Computed values

With MACE-MPA-0 (machine-learned potential), we obtain for ordered NaTa0.5Nb0.5O3 (Amm2) (+0.8% uniaxial strain along [010]) an E_strain of 0.456 meV atom⁻¹ and a uniaxial stress (tension positive) of 1.415 GPa. Calculations on ScB2N3 (Fmm2) with rVV10 yield a directionally averaged hole effective mass (harmonic mean) of 1.274 mₑ. With PBE+D3, we obtain for Ge4S7Se (P3m1) (+2% biaxial strain in the (0001) plane) an E_strain of 7.523 meV atom⁻¹ and a half-trace of the in-plane stress tensor (compression negative) of 2.974 GPa. Calculations on a 2D form of ordered WSe1.5Te0.5 (+2.25% uniaxial strain in its plane, at right angles to a shortest lattice vector) with PBE yield a lattice parameter a of 3.367 angstrom, a length of lattice vector b of 5.973 angstrom, a mean distance to the closest neighbouring atom of 2.584 angstrom, a z_max − z_min of the atomic positions of 3.546 angstrom, a minimum first-shell distance around W of 2.552 angstrom and a longest W bond length in the first coordination shell of 2.749 angstrom.